α-cristobalite SiO2(101) slab bearing 4.9 single silanols (≡Si-OH) per square nanometer of surface, band of the O-H stretch of weakly hydrogen-bonded OH bonded to Si (2 modes per cell) at the reacting site after the step O-SiMe3* + HfCl4 → O-HfCl3* + SiMe3Cl (earlier: SiMe3(NMe2) binds at O-H and loses NMe2 as HNMe2), supercell cross-section 1.6 nm² by rev-vdW-DF2 (remark: the product may have lower forms) -> mean length of the bonds involved in the stretch 0.974 Å